r²SCAN+D3(BJ) predicts that tetragonal indium gallium sulfide (InGaS2) (P4/mmm, #123) has a theoretical energy gap of 0.00 eV.